Compound	Symmetry	Case	Theory	Remark	Result
Al3PAsSb	P3m1, #156	+2% [11-20] uniaxial strain, lateral dimensions fixed	DFT-PBE	-	calculated electronic band gap 0.4 eV
ordered Ga0.5Al0.5N	R3m, #160	-	DFT-PBE	-	ρ 4.622 g/cc; average nearest-neighbor distance 1.918 angstrom
ordered W0.5Mo0.5O3	P4cc, #103	-	MACE-MPA-0 (machine-learned potential)	-	mean atomic volume 14 A^3/atom
Zn4SSe2Te	Pmm2	-	PW91	-	mean atomic volume 25 A^3/atom
rock-salt hafnium carbide	Fm-3m, #225	uniaxially strained by -1% along [001]	DFT-PBE	without LO-TO splitting	highest optical phonon frequency at Γ 459 cm⁻¹
Fe4TaHf	P63mc, #186	-0.75% equibiaxial strain in (0001)	PET-OMat-S (machine-learned potential)	-	mean atomic volume 13 A^3/atom
InTi2N MAX phase	-	under 12 GPa pressure	SevenNet-l3i5 (machine-learned potential)	-	mean atomic volume 14 A^3/atom
HfCrN2	P-6	-	DFT (r2SCAN)	not the ground state; doubtful	enthalpy of formation -1.0 eV atom⁻¹